{"formula": "hafnium diselenide (HfSe2)", "sg": "P6_3/mmc", "case": "2D sheet, 1 layer", "xc": "PBE+D3(BJ)", "energy of cleavage [J m⁻²]": 0.41}
{"formula": "3R graphite (carbon)", "case": "2D sheet, 3 layers", "xc": "LDA", "energy of cleavage [J m⁻²]": 0.13}
{"formula": "HfSSe", "sg": "P2/m", "case": "2D sheet, 2 layers", "xc": "PET-OMAD-S+D3(BJ) (machine-learned potential)", "energy of cleavage [J m⁻²]": 0.72}
{"formula": "antimony tritelluride (Sb2Te3)", "sg": "R-3m", "case": "2D sheet, 2 layers", "xc": "LDA", "energy of cleavage [J m⁻²]": 0.41}
{"formula": "CdCl2", "sg": "R-3m", "case": "sheet, 1 layer", "xc": "rev-vdW-DF2", "energy of cleavage [J m⁻²]": 0.19}
{"formula": "SnPtS3Se", "sg": "Pm", "case": "sheet, 2 layers", "xc": "PET-OMAD-S+D3(BJ) (machine-learned potential)", "energy of cleavage [J m⁻²]": 0.71}
{"formula": "1T-PtSe2", "sg": "P-3m1", "case": "sheet, 4 layers", "xc": "LDA", "energy of cleavage [J m⁻²]": 0.43}
{"formula": "SnBiSbTe4", "sg": "R3m", "case": "sheet, 1 layer", "xc": "LDA", "energy of cleavage [J m⁻²]": 0.30}
{"formula": "2H-WSSe", "sg": "P6_3mc", "case": "2D sheet, 1 layer", "xc": "r2SCAN+D3(BJ)", "energy of cleavage [J m⁻²]": 0.48}
{"formula": "B2CTe", "sg": "R3m", "case": "2D sheet, 4 layers", "xc": "rev-vdW-DF2", "energy of cleavage [J m⁻²]": 0.64}
{"formula": "Sb2SeTe2", "sg": "R-3m", "case": "2D sheet, 3 layers", "xc": "LDA", "energy of cleavage [J m⁻²]": 0.42}
{"formula": "PtHfS2Te2", "sg": "Pm", "case": "2D sheet, 2 layers", "xc": "PBE+D3(BJ)", "energy of cleavage [J m⁻²]": 0.55}